Simulation summary

crystal & symmetry & case & theory & (2+/3+) level relative to the valence band maximum [eV] & (2+/3+) level's depth below the conduction band minimum [eV] & (1-/0) level relative to the valence band maximum [eV] & (1-/0) level's depth below the conduction band minimum [eV] \\
\hline
gallium vanadate & C2/m & vanadium vacancy (Vac$_\text{V}$) & HSE06 & 0.82 & 2.89 & 1.76 & 1.95 \\